Computed values

We ran PBEsol ΔSCF on HSE06 geometries on a Si atom (bonded to 3 O at 1.60 to 1.62 Å and 1 Sb at 2.63 Å; bonded to the added Sb; 0.1 Å into the Si from the interface) at a Si dangling bond (backed by three Si, a model of the Pb1 centre) with Sb in place of the Si (charge 0; 0.3 Å into the Si from the interface) in a stack of SiO2-covered Si(001) (remark: atoms' shifts narrowly missed their lab check; one small model of the interface; the frozen core made Si's shifts 12% too large in test molecules) and found that its core-level Si 2p binding-energy shift (relative to the same atom without the defect) is 0.00 eV, its initial-state part of the Si 2p shift (relative to the same atom without the defect) is 0.16 eV and its final-state (screening) part of the Si 2p shift (relative to the same atom without the defect) is -0.16 eV.
We ran r2SCAN ΔSCF on HSE06 geometries on a Si atom (bonded to 3 O at 1.59 to 1.91 Å and 1 C at 1.87 Å; 2.7 Å from the defect's centre; 0.7 Å into the amorphous SiO2 from the interface) at an O vacancy (charge +2; 0.3 Å into the amorphous SiO2 from the interface) in a stack of 4H-SiC(1-100)/SiO2 interface structure (remark: atoms' shifts narrowly missed their lab check; one small model of the interface; the frozen core made Si's shifts 12% too large in test molecules; includes this model's interface dipole) and found that its core-level Si 2p binding-energy shift (relative to the mean line inside the 4H-SiC without the defect) is 3.47 eV.